DFT results

[DFT (r2SCAN)] tetragonal MnFeCo₂ (P4/mmm): volume per atom = 11.5 Å³/atom
[r2SCAN+rVV10] monoclinic Rb₄C₁₂(CO₃) (Pm): volume per atom = 15.0 Å³/atom
[DFT (r2SCAN)] tetragonal LiNdPb₆ (P4/mmm): volume per atom = 28.7 Å³/atom
[r2SCAN+U+rVV10] monoclinic MnCl₃ (C2/c): volume per atom = 21.6 Å³/atom